Simulation summary

| Compound | Symmetry | Case | Method | Result |
|---|---|---|---|---|
| ordered Sn0.1Ge0.3Si0.6 | Imm2 | +1.5% (100) biaxial strain | PET-MAD-S 1.6 (machine-learned potential) | elastic strain energy 5.001 meV per atom; mean in-plane stress (negative in compression) 2.331 GPa |
| ordered Sc0.75Al0.25N | Cmmm | -1.5% (001) biaxial strain | r2SCAN meta-GGA | a-axis length 6.123 Å; lattice constant b 8.718 Å; c lattice constant 3.140 Å; mass per unit volume 4.317 g/cc; mean NN distance 2.157 Å; d_min(Sc–first shell) 2.181 Å |
| cadmium mercury zinc selenide CdHgZn2Se4 | P-42m | same cell size and shape as CdHgZn2S4 | HSE06 hybrid DFT | calculated direct gap Eg,dir 1.692 eV |
| Sn3MgSe2Te2 | R3m | - | PET-OMat-S (machine-learned potential) | VRH shear modulus G 13.63 GPa; Young's modulus E in the Hill approximation 35.83 GPa; elastic constant C11 55.27 GPa; elastic constant C12 25.89 GPa; elastic constant C13 24.30 GPa; elastic constant C33 37.21 GPa |